Simulation summary

monoclinic C2H5AgN2O5 [P2_1, No. 4] | r2SCAN+rVV10 | electron mass in a direction 3° away from the perpendicular to the b–c plane 1.8 m_0 | electron effective mass along b 2.0 m_0 | electron effective mass at 3° from the c axis 4.7 m_0